Computed values

crystal  space group  theory  remark  result
(100)-oriented spinel nickel germanate surface  -  r2SCAN+U+rVV10  about 0.9 eV less on a face of like energy  depth of the valence band maximum below the vacuum level in semilocal DFT 7.52 eV; electron affinity χ from a semilocal functional 4.71 eV
(0001)-oriented TiP2O6F2 surface  P-3m1, No. 164  r2SCAN+D4  -  surface formation energy 0.1 J m-2